Simulation summary

r2SCAN on HSE06 geometries gives a N-site vacancy neighboring B substituting for Si in beta-trisilicon tetranitride (charge -1, spin 1/2, on the N site with 3 Si at a mean 1.73 Å, about Cs symmetry, nucleus: B with 3 N at 1.47 to 1.50 Å, part of the defect, 3.37 Å from the atom with the most spin) (remark: this charge is never the stable one; in a test radical the isotropic part was over 25% off the all-electron value) an a_iso(¹¹B) of 0.65 MHz and an axial part b of the boron-11 hyperfine tensor (where A∥ = a + 2b) of 0.76 MHz. rev-vdW-DF2 gives the splitting of SiCl3CH3* into CH3* and SiCl3* on the NiSi2(111) surface with silicon as the outermost layer a C-Si separation at the saddle point for the dissociating bond of 2.57 Å, a magnitude of the TS imaginary frequency with the slab atoms held fixed of 238 cm^-1, a q_Bader(ads) at the TS of -0.40 e and a zero-point energy correction to the forward activation energy of -0.05 eV. HSE06 hybrid DFT gives a silicon–germanium divacancy in zinc-blende Si0.5Ge0.5 (F-43m) (an ordered alloy, charge -1, spin 1/2, about C1 symmetry, nucleus: Si with 3 Ge at 2.40 to 2.51 Å, 5.75 Å from the atom with the most spin) (remark: the ground state is unsure; sensitive to the k-mesh; rough, as it's sensitive to the k-mesh; the isotropic part lacks core polarization) an isotropic hyperfine interaction with the ²⁹Si nucleus of 70.2 MHz and an A_dip(²⁹Si) (A∥ = A_iso + 2A_dip) of 4.55 MHz. B3LYP-D4/C-PCM with no outer waters gives aqueous [Hf(HO2)(OH)3(H2O)2] (distorted pentagonal bipyramidal, singlet, ligand bound by 1 O and 1 OH, protonated at coordinated O; ligand, in any protonation state: peroxide) a length of the hafnium–oxygen bond to the ligand of 2.100 Å, a bond length from Hf to the ligand's OH of 2.311 Å, a shortest distance from Hf to a coordinated hydroxide oxygen of 2.035 Å, a greatest hafnium–oxygen distance to coordinated OH⁻ of 2.060 Å, a shortest Hf–OH2 bond length of 2.337 Å and a Hf–H2O bond length (max) of 2.359 Å. r2SCAN+rVV10 gives one Ag atom on free-standing monolayer h-BN with a four-atom hole (one N and its three neighbours) whose 6 rim atoms are replaced by O (at the transition state for passing through) an E_def of the sheet of 0.05 eV. HSE06 on r2SCAN geometries predicts that an H atom (neighbours Ga at 1.61 Å (which has 3 O), Zn at 1.72 Å (3 O); nearest O at 2.68 and 2.80 Å) at an O vacancy holding two H (charge 0; as two H on metals; the missing O was bonded to 1 In, 1 Ga and 1 Zn; nearest metals Zn at 1.9 Å, Ga at 1.9 Å, In at 2.3 Å, Zn at 3.4 Å and Zn at 3.5 Å) in amorphous oxide with a metal composition of In:Ga:Zn = 5:1:6 (remark: such values missed their lab check, which had only other elements; a learned potential made the glass) has a quadrupolar coupling C_Q(²H) of 0.086 MHz and an electric field gradient asymmetry parameter of 0.19. LAK on r2SCAN geometries predicts that a Ga atom (bonded to 4 O; 3.13 Å from the defect) at interstitial H (charge -1; as a hydroxyl; nearest metals In at 2.6 Å, In at 2.7 Å, In at 2.9 Å, Ga at 3.1 Å and In at 3.3 Å) in low-density amorphous InGaZnO4 (5.53 g/cm³) (remark: such values missed their lab check; a learned potential made the glass; metals trap two of the electrons, and in HSE06 such forms are almost never as stable as charge +1) has a gallium-71 quadrupolar coupling C_Q of 15.8 MHz. r2SCAN+rVV10 predicts that wurtzite Al0.75Sc0.25N with Hf on 8.33% of the cation sites and C on 8.33% of the anion sites (stress-free, one quasi-random Al32Sc12Hf4C4N44 cell) (remark: the same calculation in HSE06 missed its lab check) has a computed energy band gap (counting any defect levels) of 2.75 eV. CCSD(T)//ωB97X-D3(BJ) predicts that the gas-phase dissociative ionization e⁻ + iPrCp → C5H4 (SMILES [C]1C=CC=C1) + iPr⁺ + 2 e⁻ (parent molecule: isopropylcyclopentadienyl radical) (remark: not checked against measurements) has a thermochemical threshold at 0 K of 11.79 eV. LAK predicts that an O vacancy in a stack of monoclinic HfO2(010) sandwiched between Mo(110) electrodes, with an excess of 5.6 O per nm² (4.5 Å from the electrode's outer plane at interface 1, in the monoclinic HfO2, at a site bonded to 3 Hf, 9.4×10¹³ per cm²) (remark: one site in one model) has a charge state at the electrode Fermi level of 2 e and a defect-induced gain in Bader electrons of the electrode of 0.98. r2SCAN+rVV10 gives an N atom (in H3N2; bonded to 2 H and N, and to Rh of the surface) of the adsorbed product of the step N2H4 → NHNH2* + H* (N2H4 dissociates at a bond to H) on Rh(111) (clean surface) (coverage 1.01 per nm²) (remark: the product may have lower forms) a d(N–H) of 1.02 Å, a nitrogen–nitrogen bond length of 1.44 Å, a N–Rh bond length to the surface of 2.12 Å and a z − z(top heavy atom of the adsorbate-free surface) of 2.0 Å. CCSD(T)//ωB97X-D3(BJ) predicts that the gas-phase dissociative ionization e⁻ + BH3(OMe2) → BH2(OMe2) + H⁺ + 2 e⁻ (remark: not checked against measurements) has a thermochemical threshold at 0 K of 17.95 eV. rev-vdW-DF2 gives the splitting of adsorbed CH3NH2 into adsorbed CH2NH2 and one hydrogen adatom on the silicon-terminated (10-11) plane of hexagonal MoSi2 (remark: not checked against measurements; the surface itself rearranges) a reaction energy E_rxn, non-interacting separate adsorbates of 0.07 eV. r2SCAN meta-GGA gives an O vacancy near an interface of the Hf0.5Zr0.5O2/SiO2/Si(001) stack (0.1 Å into the amorphous Hf0.5Zr0.5O2 from interface 3, the second interface of SiO2 with Hf0.5Zr0.5O2, at a site bonded to 1 Si + 1 Zr) (remark: one site in one model; one charge is only metastable; a lower structure may be missing; the same calculation in HSE06 missed its lab check) a +2/0 CTL with respect to the VBM of Si of -0.50 eV. transition-state theory on optB88-vdW//r2SCAN+rVV10 gives the reaction O-H* + Ru(tmm)(CO)3 → O-Ru(CO)3(tmm·H)* (Ru(tmm)(CO)3 = tricarbonyl(trimethylenemethane)ruthenium) at a full inhibitor layer of (dimethylamino)trimethylsilane (bound by SiMe3(NMe2) + H* → SiC3H9* + C2H7N; 3.0 per nm²) on hydroxylated m-ZrO2(-111) with 4.5 bridging OH/nm² (1.33 nm² cell, gas at 10 Pa) (remark: not checked against measurements; from a constrained structure, not a true saddle; the final products' energy is unknown; with estimated vibrations) a log10 of the net rate per site in s⁻¹ at 150 °C, ignoring competing reactions of -44.6, a log10 of the net rate per site in s⁻¹ at 250 °C, ignoring competing reactions of -36.2 and a log10 of the net rate per site in s⁻¹ at 350 °C, ignoring competing reactions of -30.4. ωB97X-D3(BJ) gives gaseous GaCl3(OMe2)⁺ (doublet, cation of: trichloro(dimethyl ether)gallium) a length of the shortest bond between central Ga and ligand Cl of 2.078 Å, a maximum centre-to-ligand Ga–Cl distance of 2.218 Å, a Ga-O internuclear distance of 1.914 Å, a minimum bond angle θ(Cl–Ga–Cl) of 74 deg, a maximum Cl–Ga–Cl valence angle of 127 deg and a minimum bond angle θ(Cl–Ga–O) of 106 deg. r2SCAN ΔSCF on r2SCAN+rVV10 geometries gives a surface Hf atom (bonded to 6 O, and to Cl of the adsorbate; 1.2 Å below the adsorbate-free surface's top heavy atom; one of 5 alike) beside reacted Si2Cl6 (split into Cl4Si2 (on Hf and O) and 2 × Cl (on Hf)) on pristine monoclinic HfO2(-111) (coverage 0.76 per nm²) (remark: its lab check passed, but had no case like this; other products may be lower; less sure for a transition metal in a compound) a Hf 4f7/2 chemical shift referenced to the substrate's own Hf 4f7/2 line of 0.14 eV, a Hf 4f7/2 CLS in the initial-state approximation, relative to the substrate peak of 0.08 eV and a final-state contribution to the Hf 4f7/2 core-level shift relative to the substrate peak of 0.06 eV. HSE06 on r2SCAN geometries predicts that a Ga atom (bonded to 4 O at 1.81 to 1.90 Å) in indium gallium oxide (amorphous, 1 In per 1 Ga) (defect-free, quenched sample 4) (remark: such values missed their lab check; a learned potential made the glass) has a gallium-71 quadrupolar coupling C_Q of -11.8 MHz. DLPNO-CCSD(T)/CBS//B3LYP-D4 plus ωB97M-V/SMD solvation gives the reaction CH3C(O)OOH + SiH2(OH)(SiH2PH2) → CH3COOH + SiH2(OH)(OSiH2PH2) in aqueous solution (undissociated molecules at 1 mol/L in pure water, no explicit solvent) (remark: checked against only a few measurements) a change in Gibbs energy on reaction at 25 °C of -545.1 kJ/mol. RPBE//rev-vdW-DF2 gives *Al(CH3)2I → *Al(CH3)2 + *I over Cu(111) (remark: this method puts whole depositions too far uphill) a reaction energy E_rxn, non-interacting separate adsorbates of 0.04 eV. r2SCAN+rVV10 predicts that La-doped polar orthorhombic HfO2 (Pca2₁) with La on 12.5% of cation sites and charge-compensating vacancies on 3.12% of O sites ((001) film at 0% biaxial strain, one quasi-random Hf28La4O62 cell) has a mean Bader charge on La atoms of 2.15 e, a mean Bader charge on Hf atoms of 2.72 e and a mean Bader charge on O atoms of -1.37 e. harmonic transition-state theory on optB88-vdW//rev-vdW-DF2 predicts that the MoO(OH)I2 + H → MoOI2 + H2O reaction with all species adsorbed on Mo(111) (remark: the same calculation in rev-vdW-DF2 missed its lab check on barriers; the barrier may be far too high, as the path may not begin at the reactant's lowest pose; probably too high; only an estimate, as no saddle converged) has a 200 °C forward rate constant per site at unit coverages, log10(k/s⁻¹) of -12.5, a 300 °C forward rate constant per site at unit coverages, log10(k/s⁻¹) of -7.8 and a 400 °C forward rate constant per site at unit coverages, log10(k/s⁻¹) of -4.6. PBEsol on HSE06 geometries predicts that Au substituting for Zn in zinc monoxide (charge +2, spin 1/2, about Cs symmetry, nucleus: O with 1 Au at 2.03 Å and 3 Zn at 2.04 to 2.10 Å, 3.13 Å from the atom with the most spin) has an isotropic part of the ¹⁷O hyperfine tensor of -1.48 MHz, an A_dip(¹⁷O) (A∥ = A_iso + 2A_dip) of -2.94 MHz, an electric quadrupole interaction constant eQV_zz/h of O-17 of -6.59 MHz and a N↑ − N↓ in the atom's Voronoi cell of 0.014 electrons. r2SCAN meta-GGA predicts that an As dangling bond, one As, one Ga and one In backbond, near the Al2O3/In0.5Ga0.5As(001) interface with As-terminated In0.5Ga0.5As (1.3 Å into the In0.5Ga0.5As from interface 1, the upper As-terminated (001) face of In0.5Ga0.5As against Al2O3, total charge 0, reaction: As• + HF → As-F + H) (remark: one path at one site in one model; the released atom ends up bonded, not free; an end point may not be fully relaxed; may include a change elsewhere in the stack; more than one step, with one saddle converged; the path dips below its start; not checked against measurements) has a barrier for the forward reaction of 1.23 eV. PBEsol on HSE06 geometries gives a regular Si-Si bond with added H (charge -1; 1.6 Å into the Si from the interface; nearest its centre are Si at 1.0 Å, H at 1.2 Å and Si at 1.6 Å) in a stack of (001)Si/SiO2 structure (model no. 2) (remark: atoms' shifts narrowly missed their lab check; one small model of the interface) a defect-induced initial-state Si 2p CLS of a single atom at 5.5 Å from the centre of the defect of -0.37 eV. LAK with a full core hole on r2SCAN geometries gives the O atom (of those within 4 Å) whose 1s level changes most at an O vacancy (charge 0) in amorphous oxide with a metal composition of In:Ga:Zn = 5:1:3 (remark: such values missed their lab check; a learned potential made the glass; some sites may ionize in a larger cell; some sites aren't minima in HSE06) a normalized first moment of the O K-edge XAS over 528–548 eV (1 eV broadening, energy axis aligned to the experimental ZnO peak, highest of 15 sites) of 538.82 eV, a 1σ(E_centroid) for O K-edge XAS over 15 sites of 0.27 eV, an O K-edge XANES onset energy shift with respect to the same atom in the defect-free host, 15-site average of -0.33 eV, a shift in the O K-edge onset energy relative to the same atom in the defect-free structure, lowest value among 15 sites of -1.10 eV, a defect-induced shift of the O K-edge XAS onset for the same atom (highest of 15 sites) of 0.14 eV and a site-to-site variation in the shift of the oxygen K-edge onset (1σ, 15 sites) of 0.31 eV. rev-vdW-DF2 gives *CH2CC(O)CCHCHC → *CHCC(O)CCHCHC + *H over Ir(111) a C-H separation at the saddle point for the dissociating bond of 1.40 Å, a magnitude of the TS imaginary frequency with the slab atoms held fixed of 565 cm^-1, a q_Bader(ads) at the TS of -0.78 e and a zero-point energy correction to the forward activation energy of -0.11 eV. PBE0-D3(BJ) on r2SCAN+rVV10 geometries gives the reaction Si-C + H2O → Si-OH + H-C of one molecule with one Si-C bond in amorphous silicon oxycarbide with 9% C and no H (modelled as Si42C10O64) (at one 1.87 Å bond picked as typical, with the attacked Si bonded to 2 O and 2 C, and the leaving C to 4 Si at angles of 101°, 105° and 127° to the bond) (remark: the glass is a bond-switching model) a computed band gap Eg at Γ of the pristine host (no molecule present) of 6.84 eV, a computed Γ-point band gap of the supercell in the pre-reaction complex of 6.84 eV, a computed supercell bandgap at the Γ point in the transition state of 6.52 eV and a computed zone-center band gap of the reacted supercell of 6.89 eV. harmonic transition-state theory on rev-vdW-DF2 predicts that iodine transfer from adsorbed SiI3 to the Si-terminated TiSi(210) surface (b < c < a setting) to form adsorbed SiI2 (remark: this method missed its lab check on barriers; a bond is so stretched that an adsorbate may be little more than its pieces; further bonds break past the saddle) has a log10 of the backward rate constant in site⁻¹ s⁻¹ at 300 °C and unit coverages of 8.1. harmonic transition-state theory on RPBE//rev-vdW-DF2 predicts that the reaction Co(iPr-amd)* → Co* + iPr-amd* on Al/Co-terminated CoAl(110) (iPr-amd: N,N'-diisopropylacetamidinate) (remark: the program warned about an electronic state) has a lg(k_fwd/s⁻¹) at 200 °C of 8.0, a lg(k_fwd/s⁻¹) at 300 °C of 8.8 and a lg(k_fwd/s⁻¹) at 400 °C of 9.4. ωB97M-V//ωB97X-D3(BJ) predicts that the gas-phase ion-pair formation e⁻ + ZrMeF3 → ZrMeF2⁺ + F⁻ + e⁻ (remark: not checked against measurements) has a thermochemical threshold at 0 K of 10.77 eV. HSE06 on r2SCAN geometries gives an O atom (bonded to 1 In and 2 Ga; 2.44 Å from the defect) at an O vacancy holding one H (charge -1; as H on metal; the missing O was bonded to 1 In and 3 Ga; nearest metals Ga at 1.8 Å, Ga at 2.2 Å, In at 2.2 Å, Ga at 2.4 Å and Ga at 3.0 Å) in amorphous oxide with a metal composition of In:Ga:Zn = 1:3:2 (remark: such values missed their lab check; a learned potential made the glass; metals trap two of the electrons, and in HSE06 such forms are almost never as stable as charge +1; includes a lasting rearrangement of the glass) an electric quadrupole coupling constant C_Q of the O-17 nucleus of 5.67 MHz.